Computed values

Task: estimate the r2SCAN+SOC result for bismuth on the aluminum site (site 1 of 7) in MoAl4 (space group Cm) (x_Bi = 4.17%).
Answer: electronic DOS in a window of about ±0.4 eV centered on the Fermi energy 0.195 states/eV per atom